We ran GGA-PBEsol on Au4Cu (I4/mmm) and found that its density of states within about 0.2 eV of the Fermi level is 0.272 states/eV per atom, its shear modulus (Hill average) is 28.15 GPa, its Young's modulus (Hill average) is 80.14 GPa, its Poisson's ratio (Hill average) is 0.423, its longitudinal speed of sound in a polycrystal is 3.447 km/s and its transverse speed of sound in a polycrystal is 1.258 km/s. We ran HSE on monoclinic Rb2Se5 (C2/m) and found that its formation energy is -0.62 eV per atom. We ran OFR2 on silicon at the gallium position in TlSe-type In0.5Ga0.5Te (substituted fraction x = 1/8) (remark: doubtful: it includes the strain energy of another functional's geometry) and found that its substitution energy is 1.19 eV. We ran BEEF-vdW on a neutral magnesium antisite on the tin site (site 2 of 4) in tetragonal MgLa2Sn9 (P4/mmm) (24-atom supercell) and found that its density of states within about 0.4 eV of the Fermi level is 0.555 states/eV per atom. When Y substituting for Lu in LaLuO3 (Pnma) (1 in 8) is calculated with DD-RSH-CAM, the calculated widest gap near the Fermi level is 7.697 eV and the calculated gap between filled and empty levels is 7.697 eV. Measurements on undoped LaLuO3 (perovskite, Pnma) find an optical gap of 5.6 eV. When the (001) surface of MnPd4 (I4/m) (7.8 Å film) is calculated with vdW-DF-C09 (remark: not the ground state; doubtful), the work function is 4.92 eV. We ran HSE on a neutral interstitial copper atom in rhombohedral Ga7P6As (R3m) (42-atom cell, μ_i = μ_i(pure element)) (remark: doubtful: it includes the strain energy of another functional's geometry) and found that its formation energy is 2.39 eV. We ran MS0 on the (0001) rhombohedral lanthanum(III) selenide surface (R-3c) (film 6.5 angstroms in thickness) and found that its electron affinity is 2.25 eV. When tetragonal Ba5GaSi2 (I4/mcm) is calculated with r²SCAN, the density of states within about 0.4 eV of the Fermi level is 0.835 states/eV per atom. When a neutral Sr interstitial in SrCa2PbTe4 (P2/m) (32-atom cell) is calculated with HSE, the calculated widest gap near the Fermi level is 1.165 eV and the calculated gap between filled and empty levels is 1.165 eV. When the (001) monoclinic Ta10W surface (C2/m) (film 18.5 angstroms in thickness) is calculated with DFT-LDA, the density of states within about 0.2 eV of the Fermi level is 1.253 states/eV per atom. When a (10-10) film of YNb2B6 (about 14 Å thick ({11-20} on the underlying hexagonal axes), with Cr for the outermost Nb) is calculated with HISS, the density of states within about 0.2 eV of the Fermi level is 0.172 states/eV per atom, the spin polarisation near the Fermi level is -16.16 % and the largest spin moment on one atom is 3.230 μB. When monoclinic In2ZrTe3 (C2/m) is calculated with PET-OMat-S (machine-learned potential), the lowest optical phonon at the zone centre (negative if imaginary) is 39.22 cm⁻¹. When the (11-20) rhombohedral InAl3P2Sb2 surface (R3m) (film 8.4 angstroms in thickness) is calculated with r²SCAN, the ionization energy is 5.37 eV. When the (10-10) hexagonal Pd5Zn surface (P-62m) (film 4.1 angstroms in thickness) is calculated with GGA-PBEsol, the calculated band gap is 0.00 eV. We ran HSE on rhenium at the germanium position in scheelite-type zirconium germanate (substituted fraction x = 1/8) and found that its calculated widest gap near the Fermi level is 2.676 eV, its calculated gap between filled and empty levels is 1.726 eV, its net spin moment of the cell is 1 μB and its largest spin moment on one atom is 0.526 μB. When a neutral Pd vacancy (site 3 of 5) in Sc3Pd12Sn (P4/mmm) (32-atom cell) is calculated with GGA-PBEsol, the density of states within about 0.4 eV of the Fermi level is 0.601 states/eV per atom. When the (100) orthorhombic NbWMo4 surface (Cmm2) (film 9.5 angstroms in thickness) is calculated with r2SCAN+SOC (remark: doubtful: it includes the strain energy of another functional's geometry), the surface energy is 3.50 J/m². We ran BEEF-vdW on the (10-10) surface of Ti3IrCo2 (P-3m1) (11.0 Å film) and found that its density of states within about 0.2 eV of the Fermi level is 0.849 states/eV per atom, its spin polarisation near the Fermi level is 20.85 % and its largest spin moment on one atom is 1.143 μB. We ran r²SCAN on Zr substituting for Ti in TiRuAl2 (F-43m) (1 in 16) and found that its calculated widest gap near the Fermi level is 0.568 eV and its calculated gap between filled and empty levels is 0.568 eV. When the (110) tetragonal TiNiAl2 surface (P4/mmm) (film 6.0 angstroms in thickness) is calculated with r²SCAN, the work function is 4.41 eV. We ran HISS on the (11-20) trigonal CdZn3Se3Te surface (P3m1) (film 10.3 angstroms in thickness) (remark: doubtful: it includes the strain energy of another functional's geometry) and found that its surface energy is 0.19 J/m². When a neutral titanium antisite on the ruthenium site in tetragonal Ti6RuCu5 (P4mm) (48-atom supercell) is calculated with DFT-LDA, the density of states within about 0.4 eV of the Fermi level is 0.780 states/eV per atom. When a neutral barium vacancy defect in tetragonal Ba2CuWO6 (I4/mmm) (30-atom supercell) is calculated with HSE (remark: doubtful), the calculated widest gap near the Fermi level is 1.056 eV. We ran HSE on the (11-20) hexagonal SrHSBr surface (P6_3mc) (film 9.3 angstroms in thickness) (remark: doubtful: it includes the strain energy of another functional's geometry) and found that its surface energy is 0.29 J/m². When orthorhombic Pd3Pt9Al4 (Amm2) is calculated with EAM (force field) (remark: doubtful), the transverse speed of sound in a polycrystal is 1.989 km/s and the elastic Debye temperature is 271.6 K. When the (001) tetragonal MnNi2 surface (I4_1/amd) (film 21.5 angstroms in thickness) is calculated with GGA-PBEsol, the work function is 4.68 eV. We ran TM on lithium at the silver position (site 1 of 2) in tetragonal Ag2GaSnSe4 (I-4) (substituted fraction x = 1/10) and found that its density of states within about 0.4 eV of the Fermi level is 0.279 states/eV per atom. We ran HSE on a neutral gallium antisite on the titanium site in hexagonal TiGa6 (P6_3/mmc) (28-atom supercell) and found that its density of states within about 0.4 eV of the Fermi level is 0.295 states/eV per atom. We ran HSE on the (110) tetragonal Sc5Ru4In surface (P4/mmm) (film 9.1 angstroms in thickness) and found that its work function is 3.98 eV. When Sb substituting for Sn (next to 6 S) in NbSnS3Se (P3m1) (1 in 6) is calculated with rVV10, the density of states within about 0.4 eV of the Fermi level is 0.450 states/eV per atom. We ran HISS on the (100) tetragonal Sc4FeCo3 surface (I4/mmm) (film 6.5 angstroms in thickness) (remark: doubtful) and found that its spin polarisation near the Fermi level is 5.61 %.